[DD-PBE0] O interstitial defect in amorphous Ga2O3, peroxide configuration when the defect charge is 0, one O coordinated to Ga at 2.07 and 2.08 Å, the other to Ga at 1.92 and 1.96 Å, Fermi energy at the conduction band edge, relative to ½O2 (remark: a learned potential made the glass; not checked against measurements, and a related check on crystals missed; one site in one model): defect formation energy E^f[X^q] for q = 0 = 0.75 eV, defect formation energy E^f[X^q] for q = -2 = -3.37 eV
[HSE06 (relaxed in HSE06)] interstitial O in amorphous InGaZnO4, at a site where it rests at charge 0 as a peroxide ion, with O bonded to In at 2.12 Å, In at 2.16 Å, and O bonded to In at 2.11 Å, Fermi level at the conduction band minimum, against ½O2 (remark: a learned potential made the glass; not checked against measurements, and a related check on crystals missed; one site in one model): defect formation energy E^f[X^q] for q = 0 = 0.92 eV, defect formation energy E^f[X^q] for q = -1 = -0.06 eV, defect formation energy E^f[X^q] for q = -2 = -1.31 eV